Calculated properties

DFT (PBEsol) gives S diffusion along the Σ3 (112)[1-10] symmetric tilt grain boundary in fcc Ir (remark: the same calculation in r2SCAN missed its lab check) an Em(S_Ir–V_Ir) along [1-10] of 1.65 eV, an Em(S_Ir–V_Ir) along [11-1] of 1.74 eV, an activation energy for migration of the S interstitial or interstitialcy along [1-10] of 0.63 eV and an activation energy for migration of the S interstitial or interstitialcy along [11-1] of 3.53 eV.